amorphous indium gallium oxide with an atomic In:Ga ratio of 1:2, O atom (bonded to 3 Ga; 2.95 Å from the defect) at interstitial H (charge -1; as a hydroxyl; nearest metals Ga at 2.4 Å, Ga at 2.6 Å, In at 2.7 Å, Ga at 2.9 Å and In at 2.9 Å) by r2SCAN meta-GGA (remark: such values missed their lab check; a learned potential made the glass; metals trap two of the electrons, and in HSE06 such forms are almost never as stable as charge +1; includes a lasting rearrangement of the glass) => C_Q(¹⁷O) 5.19 MHz, quadrupole asymmetry parameter η 0.70
gaseous Fe(C6H6)(C4H6)⁻, doublet, anion of: (benzene)(butadiene)iron by ωB97X-D3(BJ) (remark: the ion is at best metastable) => length of the shortest bond between central Fe and ligand C 2.002 angstrom, longest centre–ligand distance r_max(Fe–C) 2.844 angstrom, C4H6-Fe-C6H6 angle 165 degrees
hydroxylated alpha-Al2O3 (0001) carrying 15.3 × 10¹⁴ bridging OH/cm², band of the Si-O stretch of O bonded to two Al and Si (one mode per cell) at the reacting site before the step O-H* + O-SiMe2(NMe2)* → (O)2SiMe2* + HNMe2 (earlier: SiMe2(NMe2)2 binds at O-H and loses NMe2 as HNMe2), cell area 1.4 nm² by r2SCAN+rVV10 => d_avg of the bonds involved in the stretching mode 1.643 angstrom, axial component of the bond's Cartesian interatomic force constant 23.2 eV/Å², proportion of the band due to the named motion 71 %
2H-aluminum nitride, (Y(Al)–V(N)) defect complex, charge 0, spin 1/2, about Cs symmetry, nucleus: N with 3 Al at 1.86 to 1.87 Å and 1 Y at 2.26 Å, 2.26 Å from the atom with the most spin by HSE06 hybrid DFT => ¹⁴N HFC principal value Aii (lowest in magnitude) -1.21 MHz, nitrogen-14 hyperfine interaction tensor eigenvalue with the middle absolute value 1.39 MHz, ¹⁴N HFC tensor principal value of greatest magnitude -1.39 MHz, core-polarization contribution to the ¹⁴N isotropic hyperfine coupling constant -0.46 MHz
adsorbed oxygen atom on an iridium (211) surface already carrying 1.6 cyclopentadienyl ligands per square nanometer, surface cell area 1.82 nm² by optB88-vdW//rev-vdW-DF2 (remark: the same calculation in rev-vdW-DF2 missed its lab check on clean surfaces) => formation energy ΔEf with respect to gaseous H2O and H2 -0.25 eV
amorphous In-Ga oxide (In:Ga = 1:5), Ga atom (neighbours O at 1.87, 1.87 and 1.91 Å; H at 1.62 Å; nearest metal Ga at 2.98 Å; 1.62 Å from the defect) at an O vacancy holding one H (charge -1; as H on metal; the missing O was bonded to 3 Ga; nearest metals Ga at 1.8 Å, Ga at 1.8 Å, Ga at 2.6 Å, Ga at 3.4 Å and Ga at 3.5 Å) by r2SCAN meta-GGA (remark: such values missed their lab check; a learned potential made the glass; metals trap two of the electrons, and in HSE06 such forms are almost never as stable as charge +1; includes a lasting rearrangement of the glass) => NQCC C_Q for Ga-71 9.5 MHz, quadrupole asymmetry parameter η 0.77
gaseous GeF(OH)2, name: fluorodihydroxogermanium by binary-encounter-Bethe (BEB) theory on G0W0 levels//ωB97X-D3(BJ) (remark: not checked against measurements) => total electron impact ionisation cross-section at 70 eV 7.89 Å², total electron impact ionisation cross-section at 100 eV 8.07 Å², total electron impact ionisation cross-section at 200 eV 6.91 Å², total electron impact ionisation cross-section at 500 eV 4.32 Å², total electron impact ionisation cross-section at 1000 eV 2.68 Å²
SiH4 adsorbed on Mo(321) with an Si precoverage of 5.4 nm⁻², surface cell area 1.11 nm² by optB88-vdW//rev-vdW-DF2 (remark: the same calculation in rev-vdW-DF2 missed its lab check on clean surfaces; an adsorbed state may be short-lived; it may split as it lands) => chemisorption or physisorption energy (negative if bound) -1.45 eV
clean InP(001)-2×4 with mixed dimers, neutral Se atom on P's site, 2.77 nm² cell by r2SCAN+rVV10 (remark: this method missed its lab check; the reference's carrier lies at the surface, so it depends on that one's depth) => surface segregation energy from layer 7 to the outermost layer, negative if favored -0.84 eV, segregation energy from the seventh atomic layer to the third atomic layer (negative if favourable) -0.51 eV, segregation energy L7 → L5 (negative = favourable) -0.12 eV
amorphous indium gallium oxide with an atomic In:Ga ratio of 2:1, Ga atom (bonded to 4 O; to 5 O without the defect; 2.08 Å from the defect) at an O vacancy (charge +2; the missing O was bonded to 2 In and 1 Ga; nearest metals Ga at 2.1 Å, In at 2.3 Å, In at 2.4 Å, In at 3.4 Å and In at 3.6 Å) by LAK on r2SCAN geometries (remark: such values missed their lab check; a learned potential made the glass) => NQCC C_Q for Ga-71 14.3 MHz
platinum dialuminide (PtAl2) [Fm-3m, No. 225], point defect C(i), another low-energy site, C takes the site of one Pt and kicks it out, C with 6 Al neighbors and 0.60 Å from the nearest ideal Pt site, host Pt off-lattice by r2SCAN meta-GGA => energy quantum of the softest of the three localised carbon vibrations with the host held fixed 39 meV, energy quantum of the second-highest of the three localised carbon vibrations with the host held fixed 48 meV, highest C vibrational frequency ħω in the rigid-lattice approximation 54 meV
the gas-phase reaction Ru(acac)2(CO) + C6H5OH → RuH(OC6H5)(acac)2(CO), second reactant: a molecular model of a phenolic hydroxyl; surface modeled: an oxidised carbon mask, or a resist; acac: acetylacetonate by r2SCAN-D4//ωB97X-D3(BJ) (remark: not checked against measurements; a species has a lower, rearranged form; the path may end in a higher isomer of the product; a species is a high-lying triplet, not what would really form) => ΔrH(298 K) 147.9 kJ mol⁻¹